Simulation summary

With DFT (PBEsol), we obtain for GaB3SbAs3 (space group No. 46) a relative energy E_rel (reference: R3m ordering) of 11.31 meV atom⁻¹.
With rVV10, we obtain for TiSiC2 (space group No. 6) (Pm configuration, 67% heteroatomic pairs) (remark: doubtful: it includes the strain energy of another functional's geometry) a relative energy E_rel (reference: R3m ordering) of 46.17 meV atom⁻¹.
With RPBE, we obtain for Al2PAs (space group No. 115) a relative energy E_rel (reference: R3m ordering) of -1.513 meV atom⁻¹.